DFT results

1. cubic BN, Mg(i) center: DD-RSH-CAM (remark: a lower state may be missing; this method missed its lab check) trap level Et − Ev (2+/+) 4.09 eV, trap depth Ec − Et (2+/+) 2.45 eV, trap level Et − Ev (+/0) 4.77 eV, trap depth Ec − Et (+/0) 1.77 eV
2. e + GeF(NH2)2 → NH2 + GeF(NH2)+ + 2e (dissociative ionization, gas phase): r2SCAN-D4//ωB97X-D3(BJ) (remark: not checked against measurements) thermochemical onset at 0 K 10.97 eV
3. a-In2O3, In atom (bonded to 6 O; 3.16 Å from the defect) at interstitial H (charge -1; as a hydroxyl; nearest metals In at 2.6 Å, In at 2.7 Å, In at 2.7 Å, In at 3.2 Å and In at 3.2 Å): HSE06 on r2SCAN geometries (remark: such values missed their lab check, which had only other elements; a learned potential made the glass; it may ionize in a larger cell; metals trap two of the electrons, and in HSE06 such forms are almost never as stable as charge +1; includes a lasting rearrangement of the glass) ¹¹⁵In quadrupole coupling C_Q (eQV_zz/h) -135 MHz
4. HNEtMe adsorbed on bare Co(0001), non-dissociative adsorption, θ = 1.19 nm⁻²: vdW-DF2 (remark: the same calculation in r2SCAN+rVV10 missed its lab check) adsorbate binding energy Eb (more negative = stronger binding) -0.76 eV
5. the gas-phase dissociative electron attachment e⁻ + TiCp(OMe) → Ti(OMe) + Cp⁻: PBE0-D3(BJ)//ωB97X-D3(BJ) (remark: not checked against measurements; a ground state's spin is unsure) thermochemical onset at 0 K 2.77 eV
6. clean TiN(100) surface, reaction RuO4 → RuO3* + O* at a full inhibitor layer of 1,2,4-triazole (bound by triazole → C2H2N3* + ½ H2; 5.6 per nm²), 1.78 nm² surface unit cell, gas-phase pressure of 10 Pa: transition-state theory on rev-vdW-DF2//r2SCAN+rVV10 (remark: not checked against measurements; from a constrained structure, not a true saddle; the top may be a constrained point on the way into the layer; with estimated vibrations) Ea(from adsorbed state, 250 °C) in the Arrhenius rate law 1.69 eV, log k (base 10, k in s⁻¹) for the surface reaction from the adsorbed state at 250 °C -4.2, log kb (base 10, backward reaction, s⁻¹) at 250 °C -6.3, log10 γ (γ = reaction probability per collision) at 250 °C -16.9
7. amorphous 1:1:2 indium-gallium-zinc oxide, O atom (bonded to 1 In, 1 Ga and 1 Zn; 2.81 Å from the defect) at interstitial H (charge -1; as H on metal; nearest metals Zn at 1.7 Å, In at 1.9 Å, Ga at 2.9 Å, Zn at 3.4 Å and Zn at 3.5 Å): r2SCAN (remark: not checked against measurements; a learned potential made the glass; usually not the lowest form at this charge; without the cell's charged background, about 0.2 eV higher per unit of positive charge; with the core hole its sign may differ) initial-state ΔBE(O 1s) vs. the O mean in the defect-free film -0.02 eV, defect-induced initial-state shift in the O 1s binding energy of the same atom -0.38 eV
8. wurtzite ZnO (No. 186), Al(Zn)–V(Zn) center, charge +1, spin 1, about Cs symmetry, nucleus: O with 4 Zn at 1.95 to 1.99 Å, 3.02 Å from the atom with the most spin, mean of 2 alike: r2SCAN on HSE06 geometries e²qQ/h for ¹⁷O -0.74 MHz, net unpaired spin inside the atomic Voronoi polyhedron 0.048 electrons
9. rearranged form of bare β-Si3N4(0001), after replacing 2.0 N per nm² by 3 F each, reaction N(surface) + 3/2 F2(g) → 3 F(surface) + 1/2 N2(g), 1.50 nm² cell: RPBE//r2SCAN+rVV10 (remark: not checked against measurements; a rebuilt layer, which a real surface needn't reach; its edge-sharing tetrahedra may be unusually reactive) mean ΔE_rxn from zero up to this coverage -15.38 eV
10. clean Ru(0001) surface, reaction [C6H13S]* + Ru(EtCp)2 → EtCp* + [C6H13S]Ru(EtCp) (Ru(EtCp)2 = bis(ethylcyclopentadienyl)ruthenium) at a full inhibitor layer of hexanethiol (bound by HexSH → C6H13S* + ½ H2; 5.7 per nm²), less one molecule per cell,, 1.57 nm² surface unit cell, gas-phase pressure of 10 Pa: transition-state theory on r2SCAN+rVV10 (remark: not checked against measurements; an inhibitor lifts off the surface, over an unknown barrier; from a constrained structure, not a true saddle; includes a rearrangement of the surface; the top may be a constrained point on the way into the layer; with estimated vibrations) log10 of the frequency factor for reaction of the adsorbed molecule in s⁻¹ at 250 °C 12.8, log k (base 10, k in s⁻¹) for the surface reaction from the adsorbed state at 250 °C -18.6
11. gas-phase dissociative electron attachment e⁻ + SiMe3(NEtMe) → SiMe3 + NEtMe⁻: r2SCAN-D4//ωB97X-D3(BJ) (remark: not checked against measurements) thermochemical onset at 0 K 3.16 eV
12. hydroxylated MgO(111), 13.1 bridging OH/nm², reaction O-Mg(C5H5)* + H2O → O-Mg(OH)* + CpH (co-reactant's ligand exchange; following O-H* + MgCp2 → O-Mg(C5H5)* + CpH; the grafted Mg is bonded to one O and two OH of the surface), surface supercell of 0.91 nm²: transition-state theory on RPBE//r2SCAN+rVV10 (remark: r2SCAN+rVV10 missed its lab check on barriers; a lower path may exist; the products lie above the transition state) log₁₀ of the rate of crossing the barrier from the gas, per free site, in s⁻¹, at p = 1 Torr and T = 100 °C -4.0, log₁₀ of the rate of crossing the barrier from the gas, per free site, in s⁻¹, at p = 1 Torr and T = 200 °C -2.7, log₁₀ of the rate of crossing the barrier from the gas, per free site, in s⁻¹, at p = 1 Torr and T = 300 °C -1.8, log₁₀ of the rate of crossing the barrier from the gas, per free site, in s⁻¹, at p = 1 Torr and T = 400 °C -1.1, log10 of the rate coefficient in s⁻¹ for crossing the barrier out of the adsorbed state at 100 °C 4.9
13. Mo(110) with half a monolayer of O adsorbed at three-fold hollows in a (2×1) pattern, surface Mo atom (bonded to O and 10 Mo, and to N of the adsorbate; 1.1 Å below the adsorbate-free surface's top heavy atom) beside intact adsorbed pyridine, surface concentration Γ = 0.89 nm⁻²: PBEsol ΔSCF on r2SCAN+rVV10 geometries (remark: its lab check passed, but had no case like this) Fermi-referenced Mo 3d5/2 XPS binding energy calibrated to a single measured peak 228.07 eV, Mo 3d5/2 chemical shift referenced to the substrate's own Mo 3d5/2 line 0.17 eV
14. quartz (SiO2) (No. 154), Nb(Si) center, overall spin moment 1 μB when the defect charge is 0, 2 μB when it is -1: HSE06 (remark: such values missed their lab check) lattice relaxation energy in charge state 0, starting from the relaxed structure of charge state -1 1.33 eV, Huang–Rhys factor in charge state 0, starting from the geometry of charge state -1 34, effective phonon energy ħΩ in charge state 0, along the 0/-1 configuration coordinate 32 meV, lattice relaxation energy in charge state -1, starting from the relaxed structure of charge state 0 1.26 eV, Huang–Rhys factor in charge state -1, starting from the geometry of charge state 0 31, effective phonon energy ħΩ in charge state -1, along the 0/-1 configuration coordinate 33 meV
15. W (Im-3m), free-standing 0.63 nm thick (100) film, 4 atomic layers, 300 K, current along [001]: r2SCAN (remark: not checked against measurements; magnetic here, unlike the bulk, perhaps spuriously; functionals differ widely on its moments) ballistic electrical conductance per unit width with a rigid -0.2 eV shift of the Fermi level 8.18 G₀/nm, ballistic electrical conductance per unit width with a rigid -0.1 eV shift of the Fermi level 8.07 G₀/nm, ballistic electrical conductance per unit width with a rigid +0.1 eV shift of the Fermi level 8.22 G₀/nm, ballistic electrical conductance per unit width with a rigid +0.2 eV shift of the Fermi level 9.07 G₀/nm
16. substitutional S at the Sc site 0.2 Å below the Al/Sc-terminated Al3Sc(111) surface, sulfur relaxes away from the ideal site: r2SCAN+rVV10 on rescaled rev-vdW-DF2 geometries (remark: the same calculation in rev-vdW-DF2 missed its lab check on pure metals) substitution energy ΔE_sub (S reservoir: H2S gas minus H2, Sc reservoir: solid Sc) 0.80 eV, segregation energy ΔE_seg referenced to a like site 4.9 Å beneath the surface (negative values favour this site) -2.00 eV
17. amorphous 3:1:2 indium-gallium-zinc oxide, O atom (bonded to 2 In and 2 Zn; 2.71 Å from the defect) at an O vacancy holding one H (charge +1; as H on metal; the missing O was bonded to 2 In, 1 Ga and 1 Zn; nearest metals Zn at 1.8 Å, In at 2.0 Å, In at 2.1 Å, Ga at 2.8 Å and Ga at 3.5 Å): r2SCAN (remark: not checked against measurements; a learned potential made the glass; without the cell's charged background, about 0.2 eV higher per unit of positive charge; with the core hole its sign may differ) initial-state ΔBE(O 1s) vs. the O mean in the defect-free film -0.18 eV, defect-induced initial-state shift in the O 1s binding energy of the same atom -0.06 eV
18. the gas-phase dissociation AsO → As + O: B2GP-PLYP-D3(BJ)//ωB97X-D3(BJ) (remark: not checked against measurements) bond dissociation energy at 0 K 4.91 eV
19. amorphous InGaZnO4, O atom (neighbours Ga at 1.87 Å (which has 4 O), In at 2.16 Å (5 O), Zn at 2.26 Å (5 O), In at 2.34 Å (5 O); 2.39 Å from the defect) at an O vacancy (charge +2; the missing O was bonded to 3 In and 1 Zn; nearest metals Zn at 1.7 Å, In at 2.2 Å, In at 2.3 Å, Ga at 3.1 Å and Ga at 3.3 Å): r2SCAN (remark: such values missed their lab check; a learned potential made the glass; includes a lasting rearrangement of the glass) ¹⁷O quadrupolar coupling constant C_Q -3.30 MHz, electric-field-gradient (EFG) asymmetry η 0.39
20. Ce-doped wurtzite Zn0.67Mg0.33O with Ce on 2.08% of cation sites and charge-compensating vacancies on 2.08% of cation sites, zero pressure, one Zn30Mg16CeO48 SQS, single-domain state: PBEsol (remark: the same calculation in r2SCAN+rVV10 missed its lab check) piezoelectric strain constant d33 14.7 pm/V, piezoelectric strain constant d31 -6.5 pm/V, piezoelectric strain constant d15 -10.5 pm/V, effective d33,f of a film clamped by its substrate, along c 8.06 pm/V
21. V_O in amorphous Ga-Zn-O (Ga:Zn = 1:1 at. ratio), N = 162 atoms, sample 3: r2SCAN (remark: a learned potential made the glass; not checked against measurements) mean O-site energy relative to the most stable form identified, over all O sites, +2 charge state, local relaxations only 1.89 eV, σE over all O sites (q = +2, each only locally relaxed) 0.77 eV
22. amorphous In-Zn-O with In:Zn = 1:1, O atom (bonded to 3 In and 1 Zn; 2.51 Å from the defect) at interstitial H (charge -1; as H on metal; nearest metals Zn at 1.7 Å, In at 1.8 Å, Zn at 2.7 Å, Zn at 2.8 Å and Zn at 2.8 Å): r2SCAN (remark: such values missed their lab check; a learned potential made the glass; usually not the lowest form at this charge) ¹⁷O quadrupolar coupling constant C_Q -1.54 MHz, electric-field-gradient (EFG) asymmetry η 0.70
23. molybdenum silicide MoSi2, (1 1 -1) facet, C11b structure, unreconstructed, vicinal to (110), second lowest-energy edge termination in PBEsol at midway chemical potentials, whose least coordinated atom is Si with 5 neighbours, stoichiometric: LDA on rescaled PBEsol geometries (remark: not checked against measurements) work function 4.68 eV
24. the aqueous cleavage of the Si-N bond of Si(NHSiH3)2(OH)-NHSiH3 (a cluster model of silicon nitride) by HF, 3 further explicit waters, etchant at 1 mol/L, associative path: ωB97M-V/SMD//B3LYP-D4 (remark: this method missed its lab check) Eel(reactant complex) − Eel(separated reactants) -28.8 kJ/mol, electronic energy of the first transition state (Si-F bond formation) relative to the separated reactants -20.5 kJ/mol, electronic energy change from the separated reactants to the first intermediate (adduct) -82.2 kJ/mol, ΔE_elec of INT2 (adduct) vs. separated reactants -80.3 kJ/mol, electronic energy ΔE of the second TS (rupture of the Si–N bond) measured from the separated reactants -61.5 kJ/mol, electronic energy of the product complex relative to the isolated reactants -79.9 kJ/mol